At the rev-vdW-DF2 level, TiCp adsorbed on Si/Ti-terminated Ti5Si3(0001) shows a shortest Ti-Si distance (adsorbate Ti, surface Si) of 2.63 Å, a shortest bond between an Ti atom of the adsorbate and an Ti atom of the surface of 2.65 Å, a r_max(Ti–C), adsorbate-internal bonds of 2.37 Å and a length of the longest C-C bond within the adsorbed species of 1.43 Å.